RPBE//rev-vdW-DF2 predicts that the reaction SiF* → F* + Si* on Ir(111) (remark: not checked against measurements) has a ΔE_rxn (species adsorbed separately) of 2.07 eV. r2SCAN+rVV10 predicts that the etch step Br2(g) → 2 Br (each on 1 Ge) (Br2 breaking its Br-Br bond) on pristine Ge(100) in the p(2×2) asymmetric-dimer structure (1.28 nm² cell) (remark: not checked against measurements) has a reaction energy from separated reactants to product of -3.85 eV. rev-vdW-DF2//r2SCAN+rVV10 predicts that the etch step HF(g) → F (on 1 Ti) + H (on 1 O) (HF splitting its H-F bond, starting over Ti and O) on bare (001) face of tetragonal-phase SrTiO3, terminated by a TiO2 plane (1.21 nm² cell) (remark: not checked against measurements) has a reaction energy from the separated reactants to the product of -1.81 eV. rev-vdW-DF2 gives the decomposition of surface-bound CCCHCHCHCO to surface-bound CCHCHCHCC and oxygen adatom on Cu(111) (remark: not checked against measurements) a ΔE_rxn (species adsorbed separately) of 0.29 eV. optB88-vdW//rev-vdW-DF2 gives HCN* → CH* + N* on the Si-terminated CoSi2(111) surface (remark: not checked against measurements; the surface itself rearranges) a ΔE_rxn (species adsorbed separately) of 1.29 eV. r2SCAN+rVV10 predicts that the reaction O-H* + Hf(NMe2)4 → O-Hf(NMe2)3* + HNMe2 (Hf(NMe2)4 = tetrakis(dimethylamido)hafnium) at a full inhibitor layer of bis(dimethylamino)dimethylsilane (bound by SiMe2(NMe2)2 + H* → SiC4H12N* + C2H7N; 2.1 per nm²), less one molecule per cell, on amorphous SiO2 surface with an OH density of 4.1 nm⁻² (1.45 nm² cell) (remark: not checked against measurements; one patch of a glass that a learned potential made; the reference layer relaxed to a lower form; the slab has a lower form) has an energy change of reaction from isolated reactants to adsorbed products of -1.92 eV and a reaction energy between isolated reactants and isolated products of -1.25 eV. rev-vdW-DF2 gives the decomposition of surface-bound AlH2F to surface-bound AlHF and hydrogen adatom on Mo(110) (remark: this method puts whole depositions too far uphill) a ΔE_rxn (species adsorbed separately) of -0.12 eV. optB88-vdW//rev-vdW-DF2 predicts that the reaction Rh(EtCp)* → Rh(cyclo[C(CHCH3)CHCHCHCH])* + H* on Rh(111) (remark: this method puts whole depositions too far uphill) has a ΔE_rxn (species adsorbed separately) of -0.08 eV. HSE06-D3(BJ)//r2SCAN+rVV10 gives the reaction CH3* + H* → CH4(g) (recombinative desorption) at two neighbouring rebonded atoms at a step's foot (Ge-CH3 and Ge-H) on Si(001)-(2×1):H surface with SB steps of the rebonded type, bare only at the reaction site (4.73 nm² cell) (remark: not checked against measurements; a state with two lone dangling bonds may have a lower, spin-polarized form) an energy of reaction to the separated products of 1.38 eV, a surface reaction energy excluding product desorption of 1.21 eV and an E_des (product) of 0.17 eV. rev-vdW-DF2//r2SCAN+rVV10 gives the reaction [C4H4N]* + MoCl5 → Cl* + [C4H4N]MoCl4 at a full inhibitor layer of pyrrole (bound by pyrrole + OH* → C4H4N* + H2O; 2.7 per nm²), less one molecule per cell, on amorphous Al2O3 surface with an OH density of 7.2 nm⁻² (1.11 nm² cell) (remark: not checked against measurements; one patch of a glass that a learned potential made; the slab has a lower form) a reaction energy between isolated reactants and isolated products of -0.13 eV. rev-vdW-DF2//r2SCAN+rVV10 predicts that the reaction SiH3* → SiH2* + H* (decomposition of an adsorbed fragment; the group's H moves to a surface Si atom that is three or more bonds from its site, and its Si atom bonds to a surface Si atom that is bonded to its site) at the two atoms of one dimer (Si-SiH3 and Si-H) on otherwise clean Si(001)-2×1 with one C atom at the nearest like top-layer site not bonded to the site (2.36 nm² cell) (remark: not checked against measurements; a bare dimer is flat rather than buckled in some state) has a reaction energy to the product, at the best site found of -0.70 eV. r2SCAN+rVV10 predicts that the reaction O-H* + PCl3 → O-PCl2* + HCl on amorphous HfO2 with 6.7 OH per nm² (1.19 nm² cell) (remark: not checked against measurements; one patch of a glass that a learned potential made; other bonds change too) has a reaction energy between isolated reactants and isolated products of -0.39 eV. optB88-vdW//rev-vdW-DF2 gives the bond scission of adsorbed Al(CH3)3Cl that gives Al(CH3)2Cl* and CH3* on the Al-terminated (100) surface of RuAl (remark: this method puts whole depositions too far uphill; an adsorbate has partly split) a ΔE_rxn (species adsorbed separately) of -0.25 eV. optB88-vdW//rev-vdW-DF2 gives the reaction of adsorbed Al(CH3)3 with adsorbed RuCl4 to form adsorbed Al(CH3)3Cl and RuCl3 on Ru(0001) (remark: this method puts whole depositions too far uphill; a bond is so stretched that an adsorbate may be little more than its pieces) a ΔE_rxn (species adsorbed separately) of -0.29 eV. r2SCAN+rVV10 predicts that the reaction N-SiH3* + NH2 → N-SiH2* + NH3 (hydrogen abstraction by a radical; following N-H* + SiH3(NiPr2) → N-SiH3* + HNiPr2; the grafted Si is bonded to one NH of the surface) on β-Si3N4(0001) surface with 6.0 NH2/nm² and 6.0 NH/nm² (1.50 nm² cell) (remark: not checked against measurements) has a reaction energy with reactants and products at infinite separation of -0.88 eV, a reaction energy from isolated reactants to adsorbed products (before desorption) of -1.09 eV and an energy cost of releasing the product molecule from the surface into the gas phase of 0.22 eV. RPBE//rev-vdW-DF2 gives SiCl2N(CH3)2* decomposition to N(CH3)2* + SiCl2* on an Ni-terminated δ-Ni2Si(100) slab with axes labelled so that b < a < c (remark: not checked against measurements) a ΔE_rxn (species adsorbed separately) of 0.50 eV.